Compound  System  Functional  Remark  Lower bound of log10 of the TiN(100)-to-SiO₂ uptake-rate ratio at 250 °C  Lower bound of log10 of the TiN(100)-to-SiO₂ uptake-rate ratio at 400 °C  Lower bound of log10 of the TiN(100)-to-SiO₂ uptake-rate ratio at 550 °C  Upper bound of the log10 uptake-rate ratio of TiN(100) to SiO₂ at 250 °C  Upper bound of the log10 uptake-rate ratio of TiN(100) to SiO₂ at 400 °C  Upper bound of the log10 uptake-rate ratio of TiN(100) to SiO₂ at 550 °C
bare TiN(100) versus amorphous SiO2 with 4.1 OH per nm²  initial uptake of MoO2Br2 after the inhibitor acetylacetone (enol) (100 Pa; a layer with a one-molecule gap in each cell wherever it stays), precursor at 10 Pa  transition-state theory on optB88-vdW//r²SCAN+rVV10 (no better than guessing on published processes)  r2SCAN+rVV10 missed its lab check on sticking probabilities; first steps on ideal surfaces, not a film's selectivity; one patch of a glass that a learned potential made; the limits are for a further step that takes 1 s or no time; the slab has a lower form; this approach missed its lab check on selectivity; uptake on TiN(100) is rough  2.3  2.9  3.0  5.2  5.1  4.8